DFT results

Formula & Symmetry & System & Theory & Remark & Result \\
\hline
CaZr2SeO8 & Cmmm & on the lattice of CaZr2TeO8 & DFT-HSE06 & without LO-TO splitting & highest zone-center phonon frequency 741 cm-1 \\
AgAl$_5$ & #12 & on the lattice of NiAl5 & DFT-r2SCAN & - & density of states within about 0.2 eV of the Fermi level 0.346 states/eV per atom; resistivity times mean free path, ρλ (mean over directions) 7.452 10⁻¹⁶ Ω m² \\